Calculated properties

We ran PW6B95-D3(BJ)//ωB97X-D3(BJ) on gaseous Co(SiHCl2)(tmeda)Cl (tmeda: tetramethylethylenediamine) and found that its energy of the S = 1/2 state relative to the S = 3/2 state is 33.4 kJ/mol.
When gaseous Ir(OH)4F2 is calculated with PW6B95-D3(BJ)//ωB97X-D3(BJ) (remark: strong spin-orbit coupling is left out), the energy of the S = 1/2 state relative to the S = 3/2 state is 8.6 kJ/mol.
When gaseous Co(Me-amd)(NH2NH) (Me-amd: N,N'-dimethylacetamidinate) is calculated with ωB97M-V//ωB97X-D3(BJ) (remark: a ground state's spin is unsure), the energy of the S = 1/2 state relative to the S = 3/2 state is 1.7 kJ/mol.